Crystal, Symmetry, Method, Remark, Result
CaPbSeO6, P312, HSE06, doubtful, harmonic average of the effective mass of holes over crystal directions 5.645 m0
RbHgAuS2, Cmme, GGA-PBEsol, -, harmonic average of the effective mass of holes over crystal directions 0.707 m0
KBSiS4, I-4, TASK, doubtful, harmonic average of the effective mass of holes over crystal directions 1.353 m0
Cs2ZrBrCl5, Cm, WC, doubtful, harmonic average of the effective mass of holes over crystal directions 2.683 m0
LiHfPtTl, F-43m, GGA-PBEsol, -, harmonic average of the effective mass of holes over crystal directions 0.500 m0; Voigt–Reuss–Hill shear modulus 58.52 GPa; Young's modulus (Voigt–Reuss–Hill average) 153.6 GPa; second-order elastic constant C11 176.5 GPa; second-order elastic constant C12 116.4 GPa
Na2CaCl4, Cmmm, GGA-PBEsol, -, "harmonic average of the effective mass of holes over crystal directions 2.310 m0; Voigt–Reuss–Hill shear modulus 10.10 GPa; Young's modulus (Voigt–Reuss–Hill average) 25.07 GPa; ν (Hill average) 0.241; speed of sound (longitudinal, polycrystalline) 3.765 km/s"
RbMgSbBr6, P312, r²SCAN, doubtful, harmonic average of the effective mass of holes over crystal directions 7.727 m0
Na2GeMoN4, I-4, GGA-PBEsol, -, harmonic average of the effective mass of holes over crystal directions 1.895 m0; Voigt–Reuss–Hill shear modulus 39.87 GPa; Young's modulus (Voigt–Reuss–Hill average) 101.9 GPa; second-order elastic constant C11 137.1 GPa; second-order elastic constant C12 35.69 GPa
CaMgHfZrN4, P2/m, GGA-PBEsol, -, harmonic average of the effective mass of holes over crystal directions 0.393 m0; Voigt–Reuss–Hill shear modulus 130.8 GPa; Young's modulus (Voigt–Reuss–Hill average) 316.4 GPa; frequency of the highest optical mode at Γ in the computed cell 655.8 cm⁻¹; excess enthalpy over a mechanical mixture of P2/m Mg2HfZrN4 and P2/m Ca2HfZrN4 35.94 meV per atom; ν (Hill average) 0.209
Cd4TeSe3, P-43m, SCAN, -, harmonic average of the effective mass of holes over crystal directions 0.195 m0
CdInGaTe2S2, P1, GGA-PBEsol, -, "harmonic average of the effective mass of holes over crystal directions 0.228 m0; Voigt–Reuss–Hill shear modulus 17.34 GPa; Young's modulus (Voigt–Reuss–Hill average) 44.09 GPa; ν (Hill average) 0.271; speed of sound (longitudinal, polycrystalline) 3.256 km/s"
Rb2PdH6, Fm-3m, GGA-PBEsol, -, harmonic average of the effective mass of holes over crystal directions 3.514 m0; Voigt–Reuss–Hill shear modulus 7.34 GPa; Young's modulus (Voigt–Reuss–Hill average) 18.97 GPa; second-order elastic constant C11 24.87 GPa; second-order elastic constant C12 10.45 GPa
K2BaSrI6, R3, r²SCAN, -, harmonic average of the effective mass of holes over crystal directions 1.114 m0
FrNa2AsO4, I-42m, r²SCAN, doubtful, harmonic average of the effective mass of holes over crystal directions 1.436 m0
Rb2PbCd2Se4, C2/m, rVV10, doubtful, harmonic average of the effective mass of holes over crystal directions 1.043 m0
Ba2GeSe4, Ama2, optB88-vdW, -, harmonic average of the effective mass of holes over crystal directions 0.584 m0
LiZrIrSn, F-43m, r²SCAN, -, harmonic average of the effective mass of holes over crystal directions 0.637 m0
SrAg2PbCl6, R-3, SCAN+rVV10, doubtful, harmonic average of the effective mass of holes over crystal directions 2.350 m0
BeZn3Te2S2, C2, PBEsol+D3, -, harmonic average of the effective mass of holes over crystal directions 0.323 m0
SnTaNbS5O, Cm, r²SCAN, doubtful: the gap is so narrow that the bands may be inverted, harmonic average of the effective mass of holes over crystal directions 0.384 m0
CdAl4As4Se, R3m, LDA, -, harmonic average of the effective mass of holes over crystal directions 0.246 m0
Ag2SbAlS4, I-4, GGA-PBEsol, -, harmonic average of the effective mass of holes over crystal directions 0.676 m0
In2Al2P3Sb, Pmm2, r²SCAN, doubtful, harmonic average of the effective mass of holes over crystal directions 0.340 m0
NiZrO3, R-3, GGA-PBEsol, doubtful: two programs disagree under PBEsol, harmonic average of the effective mass of holes over crystal directions 5.723 m0
Sc4Rh4Te3S, P-43m, r²SCAN, -, harmonic average of the effective mass of holes over crystal directions 0.183 m0; frequency of the highest optical mode at Γ in the computed cell 262.7 cm⁻¹; excess enthalpy over a mechanical mixture of F-43m ScRhTe and F-43m ScRhS 34.35 meV per atom
Cs2Na3LiSbAs, Pm, GGA-PBEsol, -, "harmonic average of the effective mass of holes over crystal directions 0.824 m0; Voigt–Reuss–Hill shear modulus 7.01 GPa; Young's modulus (Voigt–Reuss–Hill average) 18.04 GPa; ν (Hill average) 0.287; speed of sound (longitudinal, polycrystalline) 2.666 km/s"
AgCuAl2Te4, I-42m, r2SCAN+rVV10, -, harmonic average of the effective mass of holes over crystal directions 0.285 m0
In7NP6, I-4m2, r²SCAN, -, harmonic average of the effective mass of holes over crystal directions 0.146 m0
Ba3SrI4Br4, Pm, r2SCAN+D3(BJ), -, harmonic average of the effective mass of holes over crystal directions 0.914 m0
Al2PAsO8, Cmmm, r²SCAN, -, harmonic average of the effective mass of holes over crystal directions 1.328 m0
CoPS4, C2/m, rVV10, -, harmonic average of the effective mass of holes over crystal directions 1.195 m0; Voigt–Reuss–Hill shear modulus 32.78 GPa; Young's modulus (Voigt–Reuss–Hill average) 80.74 GPa; ν (Hill average) 0.232
CaMgSe2, Cmcm, revTPSS, doubtful, harmonic average of the effective mass of holes over crystal directions 0.408 m0